{"formula": "MnNb2N3", "sg": "Cmcm", "xc": "r2SCAN meta-GGA", "theoretical energy gap [eV]": 0.00}
{"formula": "NiPd2O3", "sg": "Pm", "xc": "r2SCAN+U", "ρ [g/cm3]": 7.68, "E_hull (compound itself excluded from the hull) [meV/atom]": 91, "N(EF) [per eV per atom]": 0.26}
{"formula": "Sb2B3N3Te3", "sg": "No. 150", "xc": "HSE06 hybrid DFT", "theoretical minimum direct band gap [eV]": 1.23, "bandgap calculated with spin–orbit coupling (SOC) [eV]": 0.57}
{"formula": "V3BN4", "sg": "No. 186", "xc": "r2SCAN meta-GGA", "shear modulus μ [GPa]": 241, "elastic modulus (E) [GPa]": 585}
{"formula": "Ga3P4", "sg": "No. 8", "xc": "r2SCAN+rVV10", "mean atomic volume [Å^3/atom]": 19.8}
{"formula": "Cu2Be2O5", "sg": "No. 164", "xc": "r2SCAN meta-GGA", "enthalpy of formation [eV per atom]": -1.47}
{"formula": "Ru2VO4F2", "sg": "No. 58", "xc": "r2SCAN+U", "total magnetic moment per atom [μB per atom]": 0.00}
{"formula": "Sn4GeS10", "sg": "No. 166", "xc": "HSE06 hybrid DFT", "theoretical energy gap [eV]": 1.30}
{"formula": "HfWO4", "sg": "No. 2", "xc": "r2SCAN+U", "remark": "the magnetic order is undecided", "maximum local magnetic moment [μB]": 0.95, "saturation magnetic polarisation Js [T]": 0.29, "magnetic energy difference ΔE = E_other − EFM (lowest-energy other order) [meV per magnetic atom]": 0.0}
{"formula": "LiMnF4", "sg": "No. 14", "xc": "HSE06 hybrid DFT", "enthalpy of formation [eV per atom]": -2.87}
{"formula": "ScVN2", "sg": "I41/amd", "case": "double counting: following, bands: pbesol, kelvin: 600", "xc": "PBEsol+DMFT at 600 K, paramagnetic", "theoretical paramagnetic-phase band gap from dynamical mean-field theory [eV]": 0.0, "DFT+DMFT mass enhancement factor": 1.79, "DMFT Sommerfeld coefficient Cel/T per formula unit [mJ/(mol K²)]": 8.7, "largest screened local moment along one axis from paramagnetic DMFT [μB]": 0.67, "max. local √⟨m_z²⟩ (DMFT) [μB]": 1.83}
{"formula": "La6Cu5GaAl18", "sg": "No. 99", "xc": "r2SCAN meta-GGA", "theoretical energy gap [eV]": 0.00}